1. Ru(0001), with a quarter layer of O in hcp hollows (2×2), reacted PCl3 (split into ClP (on O and Ru) and 2 × Cl (on Ru)), coverage 0.99 per nm²: r²SCAN on r²SCAN+rVV10 geometries (remark: other products may be lower) work function with the adsorbate 5.48 eV
2. uncovered (111) face of iridium, intact adsorbed benzene, at a coverage of 0.98/nm²: r²SCAN on r²SCAN+rVV10 geometries work function with the adsorbate 4.37 eV
3. O-covered Mo(110) (0.50 ML, threefold sites, 2×1), adsorbed product of the step NH3 → NH2* + H* (NH3 dissociates at a bond to H), at a coverage of 0.89/nm²: r²SCAN on r²SCAN+rVV10 geometries (remark: the product may have lower forms) work function with the adsorbate 4.84 eV
4. uncovered (111) face of rhodium, reacted ClF3 (split into Cl (on Rh) and 3 × F (on Rh)), at a coverage of 1.01/nm²: r²SCAN on r²SCAN+rVV10 geometries (remark: other products may be lower) work function with the adsorbate 5.70 eV
5. bare RuAl(110), intact adsorbed InMe3, coverage 1.00 per nm²: r²SCAN on r²SCAN+rVV10 geometries (remark: at best metastable, as a reacted form is lower) work function with the adsorbate 4.32 eV
6. bare NiAl(110), intact adsorbed Ni(CO)4, coverage 1.08 per nm²: r²SCAN on r²SCAN+rVV10 geometries (remark: partly dissociated, with a bond stretched by over 18%; at best metastable, as a reacted form is lower) work function with the adsorbate 5.07 eV
7. Si-terminated bare CoSi2(111) surface (outermost trilayer Si-Co-Si), intact adsorbed N2, at a coverage of 0.91/nm²: r²SCAN on r²SCAN+rVV10 geometries work function with the adsorbate 5.29 eV
8. uncovered (0001) face of cobalt, adsorbed product of the step HfCl4 → HfCl3* + Cl*, at a coverage of 1.19/nm²: r²SCAN on r²SCAN+rVV10 geometries (remark: the product may have lower forms) work function with the adsorbate 4.95 eV
9. clean TiN(100), adsorbed product of the step HfCp(NMe2)3 → Hf(C5H5)(NMe2)2* + NMe2*, at a coverage of 0.86/nm²: r²SCAN on r²SCAN+rVV10 geometries (remark: the program warned about the relaxation's electronic state; the product may have lower forms) work function with the adsorbate 2.36 eV
10. uncovered (111) face of copper, reacted (3-dimethylaminopropyl)dimethylindium (split into C6H15InN (on Cu) and CH3 (on Cu)), at a coverage of 1.14/nm²: r²SCAN on r²SCAN+rVV10 geometries (remark: other products may be lower) work function with the adsorbate 3.67 eV
11. bare, unpassivated NiSi(010) (space group No. 62, Pnma setting, b shortest), intact adsorbed SiMe3(OMe), at a coverage of 0.89/nm²: r²SCAN on r²SCAN+rVV10 geometries (remark: the thin slab distorts; the surface is metastable, as it has a lower form) work function with the adsorbate 3.34 eV
12. uncovered (110) face of tungsten, intact adsorbed SiMe3Cl, at a coverage of 0.88/nm²: r²SCAN on r²SCAN+rVV10 geometries (remark: at best metastable, as a reacted form is lower) work function with the adsorbate 3.69 eV
13. uncovered (111) face of aluminum, intact adsorbed HfCl4, at a coverage of 0.91/nm²: r²SCAN on r²SCAN+rVV10 geometries work function with the adsorbate 4.95 eV
14. bare (001) surface of C54-TiSi2, reacted octafluorocyclobutane (split into F (on Ti), C4F5 (on Ti) and 2 × F (on Si and Ti)), at a coverage of 0.64/nm²: r²SCAN on r²SCAN+rVV10 geometries (remark: the thin slab distorts; the surface is metastable, as it has a lower form; other products may be lower) work function with the adsorbate 5.04 eV
15. bare cubic TaN(100), distorted, reacted CO (turned into CNO (with N from the slab, on Ta)), coverage 0.65 per nm²: r²SCAN on r²SCAN+rVV10 geometries (remark: the thin slab distorts; the surface is metastable, as it has a lower form; includes a rearrangement of the slab; other products may be lower) work function with the adsorbate 3.52 eV